Computed values

compound, case, theory, share of the named motion in the band [%]
hydroxylated (101) face of α-cristobalite SiO2 with 4.9 OH nm⁻² present as single silanols, "band of the bend of OH bonded to Si (mixed with the Si-O stretch of OH bonded to Si; motion of the slab's own bonds; one mode per cell) at the reacting site before the step O-H* + BCl3 → O-BCl2* + HCl, computational cell 1.6 nm² in area", r2SCAN+rVV10, 61